First-principles data

Formula	Symmetry	Theory	Remark	Enthalpy of mixing ΔH_mix from the Pm-3m end members YbIn and GdIn [meV/atom]
In3Gd2Yb	P-3m1	mBEEF	doubtful: it includes the strain energy of another functional's geometry	5.306